DFT results

Task: estimate the kinetic Monte Carlo on the mean of r2SCAN and BEEF-vdW result for oxygen on Ru(0001) at +2% strain, after 30 L of O2 at 400 K.
Answer: O adatom coverage 0.67 ML

Q: What does kinetic Monte Carlo on the mean of r2SCAN and BEEF-vdW give for oxygen adsorbed on W(110) after dosing 30 L O2 at 600 K?
A: The O adatom coverage is 0.68 ML.